DFT results

DFT-PBEsol predicts that Li$_{2}$UN$_{2}$ in P$\bar{3}$m1, No. 164 has an a-axis lattice constant of 3.448 angstrom and a c lattice constant of 5.480 angstrom.
DFT-r2SCAN gives Ir$_{12}$Cu$_{12}$Al$_{23}$Ga in Cmm2, No. 35 an a-axis lattice constant of 8.055 angstrom, a unit cell dimension b of 15.23 angstrom and a c lattice constant of 10.41 angstrom.
DFT-PBEsol gives Hg substituting for Al (4-fold site) in La2ScPt4Al3 in C222 (1 in 9) an a-axis lattice constant of 6.054 angstrom, a unit cell dimension b of 6.056 angstrom, a c lattice constant of 10.88 angstrom, a mean dopant-site bond length (CN = 4) of 2.865 angstrom and a change in cell volume per atom of 0.816 %.
DFT-r2SCAN predicts that Zn substituting for Co (site 1 of 4) in Sc3Co8Sn in P3m1 (1 in 24) has an a-axis lattice constant of 4.860 angstrom, a c lattice constant of 8.140 angstrom, a mean dopant-site bond length (CN = 6) of 2.499 angstrom and a change in cell volume per atom of 0.808 %.
DFT-r2SCAN gives Hf at the W position (Hf$_\text{W}$) in VWCr$_{2}$ in P4/mmm, No. 123 (sublattice concentration 1/8) an a-axis lattice constant of 4.194 angstrom, a c lattice constant of 2.976 angstrom, a mean dopant-site bond length (CN = 8) of 2.620 angstrom and a change in cell volume per atom of 1.020 %.
DFT-r2SCAN predicts that Sr$_{3}$SiCl$_{2}$ in C2/m, No. 12 has an a-axis lattice constant of 7.666 angstrom, a unit cell dimension b of 13.39 angstrom and a c lattice constant of 4.562 angstrom.
DFT-r2SCAN predicts that ordered Sn$_{0.3125}$Ge$_{0.375}$Si$_{0.3125}$ in P1, No. 1 has an a-axis lattice constant of 4.146 angstrom, a unit cell dimension b of 7.207 angstrom and a c lattice constant of 14.23 angstrom.
DFT-r2SCAN predicts that ZrCoGa$_{2}$ in Cmcm, No. 63 has an a-axis lattice constant of 4.015 angstrom, a unit cell dimension b of 9.486 angstrom and a c lattice constant of 6.379 angstrom.